Computed values

According to DFT-r2SCAN, Sc2Fe3Al (space group R-3m) has a G of 71 GPa and an E of 174 GPa.
Measurements on Li2ZrO3 (C2/c) find a formation enthalpy of -1760.2 kJ/mol (298.15 K). According to DFT-r2SCAN, lithium zirconate (Li2ZrO3) (space group C2/m, #12) has a formation energy per atom of -2.92 eV per atom.